Simulation summary

SevenNet-0 (machine-learned potential) run on Ni6GeSi2 [P-62m] finished: lowest optical phonon frequency at Γ (imaginary shown as negative) = 107.4 1/cm
PET-OMAD-S (machine-learned potential) run on titanium nitride (TiN), (001) plane strained biaxially by -3% finished: lowest optical phonon frequency at Γ (imaginary shown as negative) = 488.7 1/cm
MACE-MPA-0 (machine-learned potential) run on cubic TiCo4Al intermetallic [F-43m] finished: lowest optical phonon frequency at Γ (imaginary shown as negative) = 46.79 1/cm
MACE-MPA-0 (machine-learned potential) run on rhombohedral thallium indium phosphide (TlInP2) [R3m] finished: lowest optical phonon frequency at Γ (imaginary shown as negative) = 45.74 1/cm